Calculated properties

We ran SCAN0 on Cu2Bi2HfO4SeS [No. 63] (remark: doubtful: it includes the strain energy of another functional's geometry) and found that its energy of mixing from Cu2Bi2HfO4Se2 and Cu2Bi2HfO4S2 in the I4/mmm structure is 3.107 meV/atom.